formula & symmetry & case & theory & electronic density of states near the Fermi level (within about 0.4 eV) [states/eV per atom] \\
\hline
Sn$_{2}$Si$_{5}$C & Pm & point defect V$_{\mathrm{C}}^{×}$, supercell size: 32 atoms & MVS & 0.166 \\
Rh$_{3}$Ni$_{2}$ & I4/mmm & - & optB88-vdW & 1.654 \\